{"formula": "a-WO3 with 4.1 OH/nm² (W native oxide model)", "case": "MoO2Cl2 adsorbed on a full inhibitor layer of bis(dimethylamino)dimethylsilane (bound by SiMe2(NMe2)2 + 2 H* → SiC4H13N* + C2H7N; 2.0 per nm²), less one molecule per cell,, cell footprint 1.46 nm²", "xc": "transition-state theory on ωB97M-V//r²SCAN+rVV10", "remark": "not checked against measurements; one patch of a glass that a learned potential made; with estimated vibrations", "Arrhenius activation energy of molecular desorption at 400 °C [eV]": 1.17, "base-10 logarithm of the rate constant for desorption of the intact molecule in s⁻¹ at 250 °C": 6.6, "base-10 logarithm of the rate constant for desorption of the intact molecule in s⁻¹ at 400 °C": 9.1, "base-10 logarithm of the rate constant for desorption of the intact molecule in s⁻¹ at 550 °C": 10.7}
{"formula": "an intermediate of the gas-phase ligand exchange ScCp2Cl + AlH3 → ScHCp2 + AlH2Cl", "case": "singlet, with both the old and the new bonds", "xc": "ωB97X-D3(BJ)", "d(Al–Cl) for the bond formed by the reaction [angstrom]": 2.27, "Al–Cl Mayer BO (bond made in the reaction)": 0.66}
{"formula": "gaseous BCl(OH)2", "case": "name: chlorodihydroxyborane", "xc": "r²SCAN-D4//ωB97X-D3(BJ)", "remark": "not checked against measurements", "ionisation energy (vertical) [eV]": 11.61, "IP_ad [eV]": 11.30}
{"formula": "a-InGaZnO4 model prepared by cooling at 270 K/ps", "case": "O atom (neighbours Ga at 1.82 Å (which has 4 O), In at 2.11 Å (5 O), In at 2.12 Å (4 O); 2.46 Å from the defect) at an O vacancy holding one H (charge 0; as H on metal; the missing O was bonded to 1 In, 1 Ga and 1 Zn; nearest metals Zn at 1.7 Å, In at 2.1 Å, Ga at 2.5 Å, Zn at 3.2 Å and Zn at 3.5 Å)", "xc": "r2SCAN", "remark": "a learned potential made the glass; this form is never the stable one in HSE06", "s-channel spin population in the atom's projector augmented-wave sphere [electrons]": 0.004, "p-electron spin moment of the atom within its PAW sphere [electrons]": 0.054}
{"formula": "HCHO bound to the (001) face of β-Mo2N terminated by both molybdenum and nitrogen", "xc": "detailed balance with unit sticking on r²SCAN+rVV10//rev-vdW-DF2", "remark": "the same calculation in rev-vdW-DF2 missed its lab check on binding energies", "log10 of the desorption rate constant in s⁻¹ at 200 °C": -9.2, "log10 of the desorption rate constant in s⁻¹ at 300 °C": -4.6, "log10 of the desorption rate constant in s⁻¹ at 400 °C": -1.4}
{"formula": "FeH2⁺ (isomerized) + CO + 2e⁻ channel in electron-impact ionization of gas-phase FeH2(CO)", "xc": "r²SCAN-D4//ωB97X-D3(BJ)", "remark": "not checked against measurements; a ground state's spin is unsure", "thermochemical threshold Eth(0 K) [eV]": 8.72}
{"formula": "aqueous [FeCl(OH)(H2O)4]⁺", "case": "octahedral, sextet", "xc": "B3LYP-D4/C-PCM with no outer waters", "distance from the most positive H to its bonded O atom [angstrom]": 0.972, "zero-point vibrational energy [kJ mol⁻¹]": 293.8, "CN of Fe": 6}
{"formula": "CaCo2Si2", "sg": "I4/mmm", "case": "(101) surface orientation, [010] transport direction, no grain boundaries, purely diffuse surface scattering", "xc": "r²SCAN + a Boltzmann size-effect model", "remark": "not checked against measurements; its bulk resistivity comes from a calculation that missed its lab check", "square-wire resistivity at 295 K and 5 nm linewidth [micro-ohm cm]": 59.4, "square-wire resistivity at 295 K and 10 nm linewidth [micro-ohm cm]": 36.3, "square-wire resistivity at 295 K and 20 nm linewidth [micro-ohm cm]": 24.7}
{"formula": "H2 adsorbed on Rh(111) precovered with 1.3 (Cp) per nm²", "case": "1.57 nm² cell", "xc": "RPBE//rev-vdW-DF2", "remark": "the same calculation in rev-vdW-DF2 missed its lab check on clean surfaces; it may split as it lands", "adsorption energy ΔE_ads (exothermic negative) [eV]": -0.13}
{"formula": "polar orthorhombic (Pca21) ZrO2 with Sm on 12.5% of the cation sites and compensating vacancies on 3.12% of the O sites", "case": "stress-free, one quasi-random Zr28Sm4O62 cell", "xc": "r2SCAN", "remark": "not checked against measurements; a more distorted form of the stress-free polar phase is lower", "arithmetic mean of the Voigt and Reuss bulk moduli [GPa]": 197, "arithmetic mean of the Voigt and Reuss shear moduli [GPa]": 85}
{"formula": "BaPd", "sg": "Cmcm", "case": "r²SCAN geometry, a < c < b setting", "xc": "r²SCAN + spin-orbit coupling + Boltzmann transport with a constant mean free path", "remark": "not checked against measurements", "transverse orbital magnetoresistance Δρ/ρ at Bλ = 100 T nm (averaged over three axes) [%]": 5.8, "transverse orbital magnetoresistance Δρ/ρ at Bλ = 1000 T nm (averaged over three axes) [%]": 150, "orbital Δρ∥/ρ0 averaged over three axes at Bℓ = 100 T·nm [%]": 1.5, "orbital Δρ∥/ρ0 averaged over three axes at Bℓ = 1000 T·nm [%]": 21}
{"formula": "monolayer SnSe in the SnS structure", "case": "εxx = εyy = +4%, geometry optimized from a polar structure", "xc": "LDA", "remark": "not checked against measurements", "valence-band maximum (VBM) vs. vacuum above the slab [eV]": -4.854, "conduction band minimum relative to the top vacuum level [eV]": -3.894}
{"formula": "α-cristobalite SiO2(101) with 4.9 single silanols per nm²", "case": "etch step (*O)3Si(NH2) + H2O(g) → (*O)2Si(NH2)(OH) + *OH (H2O breaking the Si-O back bond), 1.63 nm² cell", "xc": "r²SCAN+rVV10", "remark": "this method missed its lab check on barriers", "activation energy from the adsorbed state [eV]": 1.60, "TS energy relative to isolated reactants [eV]": 1.00, "reverse activation energy [eV]": 0.52}
{"formula": "gaseous SiCpF", "case": "name: (cyclopentadienyl)fluorosilicon", "xc": "CCSD(T)//ωB97X-D3(BJ)", "remark": "not checked against measurements", "ionisation energy (vertical) [eV]": 9.14, "IP_ad [eV]": 8.34}
{"formula": "Co at the Σ13 (31-40)[0001] symmetric tilt grain boundary in hcp Ru", "case": "substituting for Ru 2.0 Å from the boundary plane, one solute atom per 0.83 nm²", "xc": "r2SCAN", "remark": "this method missed its lab check", "solute binding energy relative to a substitutional site in bulk Ru, negative if bound [eV]": -0.17}
{"formula": "Si(100)-(2×1) with H-Si-Si-H dimers versus OH-terminated amorphous SiO2 (4.1 groups/nm²)", "case": "initial uptake of BCl3 with no inhibitor, precursor partial pressure 10 Pa", "xc": "transition-state theory on HSE06-D3(BJ)//r²SCAN+rVV10 (no better than guessing on published processes)", "remark": "r2SCAN+rVV10 missed its lab check on sticking probabilities; first steps on ideal surfaces, not a film's selectivity; one patch of a glass that a learned potential made; the limits are for a further step that takes 1 s or no time; the slab has a lower form; this approach missed its lab check on selectivity", "log10(uptake rate on H-terminated Si / uptake rate on SiO2) at 400 °C (lower bound)": -15.0, "log10(uptake rate on H-terminated Si / uptake rate on SiO2) at 500 °C (lower bound)": -14.2, "log10(uptake rate on H-terminated Si / uptake rate on SiO2) at 600 °C (lower bound)": -14.1, "log₁₀ of the H-terminated Si to SiO2 uptake-rate ratio at 400 °C (upper limit)": -5.3, "log₁₀ of the H-terminated Si to SiO2 uptake-rate ratio at 500 °C (upper limit)": -4.6, "log₁₀ of the H-terminated Si to SiO2 uptake-rate ratio at 600 °C (upper limit)": -4.0}
{"formula": "O(2×1)/Mo(110) with threefold-hollow adsorption at θ_O = 0.5", "case": "C atom (in C6H6, which has no bond to the surface; bonded to H and 2 C; one of 6 alike) of reacted Mo(C6H6)2 (split into C6H6Mo (on Mo and O) and C6H6 (with no bond to the surface)), surface coverage 0.89 nm⁻²", "xc": "RPBE ΔSCF on r²SCAN+rVV10 geometries", "remark": "its lab check passed, but had no case like this; other products may be lower; a charge-transfer final state, so the main line may lie higher", "C 1s BE (vs. EF, one-point calibration to experiment) [eV]": 284.40}
{"formula": "the aqueous conversion of [WO2(C3H3O4)(OH)(H2O)] (distorted octahedral, singlet, ligand bound by 2 carboxyl O, protonated at carboxyl O) to [WO(C3H3O4)(OH)3(H2O)] (octahedral, singlet, ligand bound by 1 carboxyl O, protonated at carboxyl O)", "case": "balanced by liquid water; ligand, in any protonation state: malonate", "xc": "LC-ωPBE-D3(BJ)/SMD//B3LYP-D4 with no outer waters", "remark": "not checked against measurements", "change in standard Gibbs free energy at 25 °C [kJ mol⁻¹]": 12.5}
{"formula": "wet-etch step in which aqueous OH⁻ breaks the Si-H bond of the silicon model cluster SiH(SiH3)2-H", "case": "no further explicit waters, etchant at 1 mol/L, associative path", "xc": "ωB97M-V/C-PCM//B3LYP-D4", "remark": "this method missed its lab check; the change with temperature is unreliable; with so few waters the separated reactants lie too high, so the etchant seems too reactive", "log10 of the pseudo-first-order Eyring rate constant per bond in s⁻¹ at 80 °C and 1 mol/L etchant": 7.0}
{"formula": "single In impurity atom in a bond-switched amorphous SiO2 network at ordinary density", "case": "charge state +1, averaged over cells", "xc": "HSE06 on r²SCAN geometries", "remark": "not checked against measurements; the glass is a bond-switching model", "activation barrier for moving 10 Å from the ground-state site [eV]": 1.12}
{"formula": "4H-SiC", "case": "vacancy-mediated P diffusion on the Si sublattice, path: the lowest for long-range travel within one plane, charge -2", "xc": "PBEsol", "remark": "a rival form or path lies close; the supercell may bias an open shell's anisotropy; not checked against measurements", "biaxial strain sensitivity of the activation energy for migration, (001) plane, tension positive [meV/%]": 56, "(∂Em/∂ε)_min over orientations, uniaxial stress along [100], tension positive [meV/%]": -45, "largest (most positive) strain coefficient of the migration energy among orientations, under uniaxial tension along [100] [meV/%]": 147}
{"formula": "wurtzite AlN alloyed with B at 16.7% of cation sites, with B filling contiguous (0001) planes in turn", "case": "Al40B8N48 periodic cell, no epitaxial constraint, relaxed lattice, free of domain walls", "xc": "r2SCAN", "remark": "not checked against measurements", "piezoelectric constant e33 [C m⁻²]": 1.55, "piezoelectric constant e31 [C m⁻²]": -0.40, "piezoelectric constant e15 [C m⁻²]": -0.30, "e31,f [C m⁻²]": -0.83}
{"formula": "CuAl2", "sg": "I4/mcm", "case": "randomly placed interstitial O atoms, concentration of 6.2 per 100 host sites, no thermal vibrations, isotropic average", "xc": "PBEsol + Kubo-Greenwood", "remark": "not checked against measurements", "residual electrical resistivity [micro-ohm cm]": 40.3, "ratio of residual resistivity ρ0 to defect content [μΩ cm per % of sites]": 6.5}
{"formula": "RuAl", "sg": "Pm-3m", "case": "under a constant hydrostatic tension of 2 GPa, in shear on (110) along [001], other stresses relaxed, stress and strain counted from the hydrostatic state", "xc": "r2SCAN", "remark": "run without spin, though a magnetic state lies lower at the highest stress", "separation of the ruthenium–aluminum neighbours most extended by the load when sheared to 17.5% strain [angstrom]": 2.873}
{"formula": "Cu/Cu via interface, fcc (001) on both sides, with 7 F atoms/nm² at the interface", "case": "bottom layer named first, in-plane close-packed directions parallel", "xc": "r2SCAN", "remark": "this method missed its lab check; an idealized interface", "W_sep,min [J/m2]": 1.73}
{"formula": "prereaction complex for gas-phase formation of SiCl3N(CH3)2 and H2 from SiHCl3 and HN(CH3)2 by protonolysis", "case": "multiplicity: singlet", "xc": "ωB97X-D3(BJ)", "hydrogen–hydrogen distance for the bond formed by the reaction [angstrom]": 2.49, "H–H Mayer bond order (bond formed in the reaction)": 0.00}
{"formula": "amorphous 1:1:4 indium-gallium-zinc oxide", "case": "Zn atom (bonded to 4 O; 3.42 Å from the defect) at an O vacancy holding one H (charge +1; as H on metal; the missing O was bonded to 1 Ga and 2 Zn; nearest metals Ga at 1.7 Å, Zn at 1.9 Å, Zn at 2.9 Å, Ga at 3.4 Å and Zn at 3.4 Å)", "xc": "r2SCAN", "remark": "such values missed their lab check; a learned potential made the glass", "nuclear quadrupole coupling constant C_Q of ⁶⁷Zn [MHz]": -18.1, "asymmetry ηQ of the quadrupole coupling tensor": 0.68}
{"formula": "gaseous MnH2⁻", "case": "quintet, anion of: manganese dihydride", "xc": "ωB97X-D3(BJ)", "zero-point energy correction [eV]": 0.231}
{"formula": "gas-phase DEA reaction SrF2 + e⁻ → SrF⁻ + F", "xc": "r²SCAN-D4//ωB97X-D3(BJ)", "remark": "not checked against measurements", "thermochemical threshold Eth(0 K) [eV]": 5.11}
{"formula": "amorphous HfO2 with 6.7 OH/nm²", "case": "reaction [C6H5S]* + HfCl4 → Cl* + [C6H5S]HfCl3 at a full inhibitor layer of benzenethiol (bound by PhSH + OH* → C6H5S* + H2O; 4.2 per nm²), less one molecule per cell,, cell footprint 1.19 nm²", "xc": "optB88-vdW//r²SCAN+rVV10", "remark": "not checked against measurements; from a constrained structure, not a true saddle; one patch of a glass that a learned potential made; the products lie above the transition state", "ETS relative to the separated reactants [eV]": -0.80}
{"formula": "(001)-oriented CuCl2 surface", "case": "reaction Cu* + 2 Cl* + CH3OH(g) → Cu vacancy + CuCl(OCH3)(g) + HCl(g) at a top Cu atom (originally bonded to 4 Cl), simulation cell with a 1.67 nm² cross-section parallel to the surface", "xc": "HSE06-D3(BJ)//r²SCAN+rVV10", "remark": "r2SCAN+rVV10 missed its lab check on which materials etch; a lower magnetic state may exist; its electronic state is in doubt", "ΔE_overall per atom removed [eV]": 4.37}
{"formula": "one Pt atom on free-standing monolayer 1T-PtS2 with two S vacancies, one in each face and as close as they can be", "xc": "rev-vdW-DF2 on r²SCAN+rVV10 geometries", "remark": "not checked against measurements; the empty opening is metastable", "Eb for penetration through the sheet, from the landing site [eV]": 2.19}